Computed values

cobalt atom replacing zirconium in a free-standing 1T-ZrS2 monolayer
functional: hybrid DFT (HSE06)
remark: such sites, shapes and spins missed their lab check
net spin moment (charge +2): 1 μB
distance from the Co atom to its nearest neighbour, S (charge +2): 2.27 Å
Bader charge of the Co atom (charge +2): 0.93 e
net spin moment (charge +1): 2 μB
distance from the Co atom to its nearest neighbour, S (charge +1): 2.22 Å
Bader charge of the Co atom (charge +1): 0.96 e

interstitial O atom near the interface of Al2O3 with GaN(0001), 5.1 Å on the Al2O3 side of interface 2 (N-face GaN(000-1)/a-Al2O3), bonded to 2 Al + 1 O at charge 0 and to 3 Al at charge -2
functional: hybrid DFT (HSE06)
remark: one site in one model
net spin moment (charge state 0): 0.00 μB
length of the O atom's shortest bond, to O (charge state 0): 1.459 Å
intrinsic atomic orbital (IAO) charge of the O atom (charge state 0): -0.43 e

one Cl atom on free-standing monolayer 1H-WS2 with two S vacancies, one in each face and as close as they can be, at the transition state for passing through
functional: HSE06-D3(BJ) on r2SCAN+rVV10 geometries
remark: bonds of the sheet break open
net spin moment: 1 μB
size of the largest atomic moment that opposes the main one (in its PAW sphere): 0.67 μB
size of the largest atomic moment (in its PAW sphere): 0.72 μB
calculated gap between the filled and empty levels at Γ (in a periodic sheet of 79 atoms): 1.30 eV

N_O near the SiO2/GaN heterointerface on the polar faces, interface 2 between GaN (N face, (000-1)) and amorphous SiO2, 1.2 Å into the SiO2, 2 Si nearest neighbours
functional: hybrid DFT (HSE06)
remark: one site in one model
net spin moment (charge state +2): 1 μB
length of the N atom's shortest bond, to N (charge state +2): 1.367 Å
intrinsic atomic orbital (IAO) charge of the N atom (charge state +2): -0.44 e
largest Hirshfeld spin of one atom, on N (charge state +2): 0.50 μB